First-principles data

Experiment gives WO3 (P21/c) a smallest direct gap of 3.5 eV (direct optical gap, photoelectrochemical).
Task: estimate the MS0 result for WO3 in Pm-3m.
Answer: computed smallest direct gap 1.881 eV

Task: estimate the DFT-PBEsol result for La6UO12 in R-3, No. 148 (biaxially strained by +1% in the (0001) plane).
Answer: computed smallest direct gap 2.051 eV

Task: estimate the DFT-r2SCAN result for Na2Li2ZrS2O2 in C2/m, No. 12.
Answer: computed smallest direct gap 2.098 eV

Task: estimate the B1WC result for In5Ga3Te4Se4 in P3m1, No. 156 (at 4 GPa).
Answer: computed smallest direct gap 0.711 eV

Q: What does mBJ give for barium antimonate in P-31m, No. 162?
A: The computed smallest direct gap is 4.894 eV.

Task: estimate the DFT-HSE06 result for NaIn3Sb2Te2 in P-4m2, No. 115 (same cell size and shape as AgIn3Sb2Te2).
Answer: computed smallest direct gap 1.108 eV

Q: What does rVV10 give for C8H2I4O4 in C2/m, No. 12 (at 4.5 GPa)?
A: The computed smallest direct gap is 1.510 eV.

As measured, Cu2ZnSiS4 (Pmn21) has a smallest direct gap of 3.32 eV (wurtz-stannite, 300 K).
Task: estimate the DD-r²SCANH result for copper zinc silicon sulfide in Pmn21, No. 31.
Answer: computed smallest direct gap 2.791 eV and median energy of the optical transitions 7.308 eV